First-principles data

monoclinic ordered Sn0.75Ge0.25S (space group Pm) was studied in r²SCAN+rVV10, where its mean distance from the S site to its 3 nearest neighbours equals 2.590 Å.
Within PET-OMAD-S (machine-learned potential), rhombohedral Nb2WB6 (space group R-3m) is found to have a volume of 8.9 Å³/atom.